Simulation summary

Crystal & Symmetry & Case & Theory & Remark & Result \\
\hline
Sr2CoH6 & #225 & (111) surface, slab thickness = 12.9 Å & PBEsol & - & work function 1.22 eV \\
TiNbAl6 & #123 & Cd-on-Al substitution (next to 8 Al and 4 Nb), 1 out of 24 & rev-vdW-DF2 & doubtful: it includes the strain energy of another functional's geometry & substitution energy 1.39 eV \\
Zr2InC MAX phase & P63/mmc & (10-10) surface, 14.4 Å film & PBEsol & - & density of states within about 0.2 eV of the Fermi level 0.537 states/eV per atom \\
Ga2NAs & #160 & - & PET-MAD-S 1.6 (machine-learned potential) & - & formation energy 0.05 eV per atom \\
ordered In0.5Ga0.5Se & #164 & two-dimensional crystal, 1-layer & HSE03 & doubtful & ionization potential 6.39 eV \\
Cu3TaSe2S2 & Cmm2 & - & PBEsol & - & volume 21.1 Å³ per atom \\
ordered PbS0.8Te0.2 & #12 & (010) surface, slab thickness = 4.3 Å & r2SCAN & - & ionization potential 4.96 eV \\
VSe & #194 & (11-20) surface, slab thickness = 7.3 Å & HSE03 & not the ground state & calculated band gap 0.00 eV \\
MgPb3I8 & P2/m & sheet, 2 layers & revPBE+D3(BJ) & - & ionization potential 5.87 eV \\
RbFeTe2 & #15 & neutral missing Te atom, supercell of 32 atoms & PBE & - & mean outward shift of the defect site's first shell of neighbours 0.478 Å; largest shift of a host atom 0.491 Å \\
Ni2TlS2 & #139 & neutral B interstitial, 25-atom supercell, referenced to the pure elements & PBEsol & - & formation energy 0.82 eV \\
Fe2Co3Ni3 & P-4m2 & Pt substituting for Co (next to 2 Co, 4 Fe and 6 Ni), 1 in 12 & PBEsol & - & lattice constant a 3.523 Å; lattice constant c 6.936 Å; mean distance from the doped site to its 12 nearest neighbours 2.529 Å; change in volume per atom 1.679 % \\
CdSn5O6 & #25 & N-on-O substitution (site 2 of 4), doped with 16.7% nitrogen & PBE+D3(BJ) & - & lattice constant a 3.621 Å; lattice constant b 12.17 Å; lattice constant c 4.784 Å; mean distance from the doped site to its 4 nearest neighbours 2.214 Å; change in volume per atom 1.198 % \\
SnGeCSi2 & Cm & - & r2SCAN & - & formation energy 0.39 eV per atom \\
TaNbCN & #156 & - & PET-OMat-S (machine-learned potential) & - & volume 11.0 Å³ per atom \\
InSbSe3 & - & P substituting for Se (next to 3 Sb) in a sheet, 4.76% P & PBE & doubtful & work function 5.63 eV \\